compound & space group & functional & result \\
\hline
NbS2I2 & C2/m & r2SCAN+D3 & E_form -0.77 eV/atom \\
SrAlSi & P-6m2 & linear response in r2SCAN & e-ph coupling parameter λ from the r²SCAN meta-GGA 0.75 \\